Simulation summary

formula  space group  case  theory  E_vac − EF [eV]
Ba6Pt2Au  P-31m  (10-10) surface, film 13.7 angstroms in thickness  WC  1.1
YZnGa3  I4mm  (100) surface, film 8.3 angstroms in thickness  GGA-PBEsol  4.2